{"compound": "Hf4SbTe3", "space_group": "P-6m2", "method": "r2SCAN with spin-orbit coupling", "Fermi-surface-averaged spin splitting in r²SCAN [meV]": 89}
{"compound": "michenerite (PdBiTe)", "method": "r2SCAN with spin-orbit coupling", "Fermi-surface-averaged spin splitting in r²SCAN [meV]": 70}
{"compound": "rhombohedral AuSbTe3", "space_group": "R3m, #160", "method": "r2SCAN with spin-orbit coupling", "Fermi-surface-averaged spin splitting in r²SCAN [meV]": 56}
{"compound": "BaIrGaGe2", "space_group": "Imm2", "method": "r2SCAN with spin-orbit coupling", "Fermi-surface-averaged spin splitting in r²SCAN [meV]": 141}
{"compound": "rhombohedral Pt2H", "space_group": "R3m, #160", "method": "r2SCAN with spin-orbit coupling", "Fermi-surface-averaged spin splitting in r²SCAN [meV]": 86}
{"compound": "cubic PtBaSi", "space_group": "P2_13, #198", "method": "r2SCAN with spin-orbit coupling", "Fermi-surface-averaged spin splitting in r²SCAN [meV]": 89}
{"compound": "hexagonal BiNiHf", "space_group": "P6_3mc, #186", "method": "r2SCAN with spin-orbit coupling", "Fermi-surface-averaged spin splitting in r²SCAN [meV]": 50}
{"compound": "tetragonal NiBaSi3", "space_group": "I4mm, #107", "method": "r2SCAN with spin-orbit coupling", "Fermi-surface-averaged spin splitting in r²SCAN [meV]": 21}
{"compound": "orthorhombic NiW2Zr3Si3", "space_group": "Amm2, #38", "method": "r2SCAN with spin-orbit coupling", "Fermi-surface-averaged spin splitting in r²SCAN [meV]": 102}
{"compound": "MgTl3", "space_group": "Imm2", "method": "r2SCAN with spin-orbit coupling", "Fermi-surface-averaged spin splitting in r²SCAN [meV]": 114}
{"compound": "PdAsPo", "space_group": "P213", "method": "r2SCAN with spin-orbit coupling", "Fermi-surface-averaged spin splitting in r²SCAN [meV]": 94}
{"compound": "orthorhombic IrNiLa2Si2", "space_group": "Imm2, #44", "method": "r2SCAN with spin-orbit coupling", "Fermi-surface-averaged spin splitting in r²SCAN [meV]": 118}
{"compound": "hexagonal OsHfSi", "space_group": "P-62m, #189", "method": "r2SCAN with spin-orbit coupling", "Fermi-surface-averaged spin splitting in r²SCAN [meV]": 80}
{"compound": "hexagonal TaInS2", "space_group": "P-6m2, #187", "method": "r2SCAN with spin-orbit coupling", "Fermi-surface-averaged spin splitting in r²SCAN [meV]": 110}
{"compound": "PbAuSe", "space_group": "P213", "method": "r2SCAN with spin-orbit coupling", "Fermi-surface-averaged spin splitting in r²SCAN [meV]": 50}
{"compound": "RbAgPb3", "space_group": "I4mm", "method": "r2SCAN with spin-orbit coupling", "Fermi-surface-averaged spin splitting in r²SCAN [meV]": 230}
{"compound": "hexagonal NiWSiP", "space_group": "P6_3mc, #186", "method": "r2SCAN with spin-orbit coupling", "Fermi-surface-averaged spin splitting in r²SCAN [meV]": 21}
{"compound": "hexagonal WTaSi", "space_group": "P-62m, #189", "method": "r2SCAN with spin-orbit coupling", "Fermi-surface-averaged spin splitting in r²SCAN [meV]": 107}
{"compound": "hexagonal AuLuGe", "space_group": "P6_3mc, #186", "method": "r2SCAN with spin-orbit coupling", "Fermi-surface-averaged spin splitting in r²SCAN [meV]": 27}
{"compound": "cubic PtSbSe", "space_group": "P2_13, #198", "method": "r2SCAN with spin-orbit coupling", "Fermi-surface-averaged spin splitting in r²SCAN [meV]": 40}
{"compound": "monoclinic MoNbSe4", "space_group": "Pm, #6", "method": "r2SCAN with spin-orbit coupling", "Fermi-surface-averaged spin splitting in r²SCAN [meV]": 86}
{"compound": "cubic AuMgGe", "space_group": "F-43m, #216", "method": "r2SCAN with spin-orbit coupling", "Fermi-surface-averaged spin splitting in r²SCAN [meV]": 206}
{"compound": "La2NiOsSi6", "space_group": "Amm2", "method": "r2SCAN with spin-orbit coupling", "Fermi-surface-averaged spin splitting in r²SCAN [meV]": 58}
{"compound": "trigonal PbHg3Sr2", "space_group": "P3m1, #156", "method": "r2SCAN with spin-orbit coupling", "Fermi-surface-averaged spin splitting in r²SCAN [meV]": 79}